Calculated properties

PBEsol ΔSCF on r2SCAN+rVV10 geometries predicts that an O atom (bonded to H and C; accepting an H bond from O, donating an H bond to O) of intact adsorbed hexafluoroacetylacetone (enol) on TiN(111), with a full layer of O in the places of the next N, and H on one O in three (coverage 1.08 per nm²) (remark: its lab check passed, but had no case like this; an idealized termination; a bond of the surface opens) has an O 1s binding energy (referenced to the Fermi level, calibrated to one measured line) of 533.50 eV.